formula & case & functional & remark & result \\
\hline
a-In-Ga-O (cation ratio In:Ga = 1:1) & O atom (bonded to 2 In and 2 Ga; 3.87 Å from the defect) at an O vacancy holding one H (charge -1; as H on metal; the missing O was bonded to 3 In and 1 Ga; nearest metals Ga at 1.5 Å, In at 2.4 Å, In at 2.4 Å, In at 2.5 Å and Ga at 3.6 Å) & HSE06 on r2SCAN geometries & such values missed their lab check; a learned potential made the glass; it may ionize in a larger cell; metals trap two of the electrons, and in HSE06 such forms are almost never as stable as charge +1 & quadrupole coupling C_Q of ¹⁷O 4.13 MHz \\
amorphous In-Ga oxide (In:Ga = 3:1) & O atom (bonded to 2 In and 1 Ga at 1.96 to 2.13 Å), defect-free, quenched sample 8 & r2SCAN & such values missed their lab check; a learned potential made the glass & quadrupole coupling C_Q of ¹⁷O 4.86 MHz; field-gradient asymmetry η 0.78 \\
polar orthorhombic (Pca21) ZrO$_{2}$ with Er on 6.25% of the cation sites and compensating vacancies on 1.56% of the O sites & coherent with the (111) plane of the polar phase at -2% biaxial strain, in its own most stable orientation, one SQS supercell (Zr$_{30}$Er$_{2}$O$_{63}$) & LDA & not checked against measurements & energy relative to the polar Pca21 film -0.6 meV per formula unit \\
reaction Ru(CH2CHCHCH2)(PhEt)* + O* → Ru(cyclo[C(CHCH3)CHCHCHCHCH])(CH2CHCHCH2)* + OH* on Ru(0001) & PhEt: ethylbenzene & optB88-vdW//rev-vdW-DF2 & this method puts whole depositions too far uphill; a bond is so stretched that an adsorbate may be little more than its pieces; an adsorbate's ring lies on the surface, and has nearly left its metal & reaction energy (each species adsorbed separately) -0.21 eV \\